When B7Bi3As2Sb2 in R3m is calculated with PET-MAD-S 1.6 (machine-learned potential), the lowest optical-branch frequency at the BZ center (negative for an imaginary mode) is 42.03 cm^-1.
When C8H4N2Se2 in P2_1/c (at 1 GPa) is calculated with rVV10, the lowest optical-branch frequency at the BZ center (negative for an imaginary mode) is 38.42 cm^-1.